DFT results

According to r²SCAN, orthorhombic Ca1 Ga1 Pt1 (space group Pnma) has a longest Pt–neighbour distance in the first coordination sphere of 2.627 Å.